Calculated properties

compound	symmetry	system	method	remark	result
FePdCu2	I-4m2	spins parallel	N12	-	V/N 12 A^3/atom
LaFeCuAl5	Imm2	+4.5% shear strain between [001] and [010]	DFT (r2SCAN)	-	average DOS within approximately ±0.2 eV of the Fermi level 0.475 states/eV per atom; strain energy per atom 5.975 meV/atom; shear stress τ 2.437 GPa
Ti2Mg3Al3	Pmmm	-	DFT (LDA)	-	average DOS within approximately ±0.2 eV of the Fermi level 0.495 states/eV per atom
Fe3B	Pnma	+1% uniaxial strain along [001]	hybrid DFT (HSE06)	-	average DOS within approximately ±0.4 eV of the Fermi level 0.317 states/eV per atom; degree of spin polarisation around EF -28.83 %; largest single-site spin moment (m_max) 3.058 Bohr magnetons
CsBiTe2	R3m	-	DFT (r2SCAN)	-	ΔEf -0.7 eV per atom
MgCrO3	Cmcm	-	DFT (r2SCAN)	-	average DOS within approximately ±0.2 eV of the Fermi level 0.710 states/eV per atom; degree of spin polarisation around EF 100 %; largest single-site spin moment (m_max) 2.025 Bohr magnetons
TaNb4CrC3	Cm	-	DFT (r2SCAN)	-	average DOS within approximately ±0.2 eV of the Fermi level 0.446 states/eV per atom
PbCu2O3	Pmmn	-	MACE-MPA-0 (machine-learned potential)	doubtful: it relaxed to a cell whose proportions differ from the given one's by over 8%	ΔEf -0.8 eV per atom
Cs3In3Sb2	R-3m	-	DFT (r2SCAN)	-	crystal density 5.234 g/cm³; average nearest-neighbor distance 3.423 angstrom; lattice parameter a 6.363 angstrom; c-axis lattice parameter 26.78 angstrom; mean distance d_avg of the 3 nearest atoms from the Sb site 3.184 angstrom
Cd3Zn4SSe6	Cm	-	DFT (r2SCAN)	-	lattice parameter a 13.69 angstrom; unit-cell edge length b 4.092 angstrom; c-axis lattice parameter 12.40 angstrom; crystal density 5.306 g/cm³; average nearest-neighbor distance 2.473 angstrom; lattice parameter β (conventional cell) 95.76 °
Fe5Co6Ga	Cmmm	+1.5% shear strain between [001] and [010]	hybrid DFT (HSE06)	-	theoretical VBM–CBM gap 0.0 eV
HfW2N	P4/nmm	-	AM05	doubtful: it includes the strain energy of another functional's geometry	ΔEf -0.9 eV per atom